{"formula": "TiRuCN", "sg": "R3m", "xc": "PET-OMAD-S (machine-learned potential)", "lowest optical phonon at the zone centre (negative if imaginary) [cm⁻¹]": 165.3}
{"formula": "BaSrTi2O6", "sg": "Fm-3m", "case": "uniaxially strained by -2% along [001]", "xc": "DFT-PBE", "energy relative to the unstrained cell [meV/atom]": 4.289, "uniaxial stress, positive in tension [GPa]": -5.369}